Simulation summary

bcc Mo Σ13(431)[-111] symmetric tilt GB with H solute, with 0.99 solute atoms per square nanometre by PBEsol (remark: the same calculation in r2SCAN missed its lab check) -> segregation energy from its most stable site in bulk Mo (negative if bound) (most stable site) -0.82 eV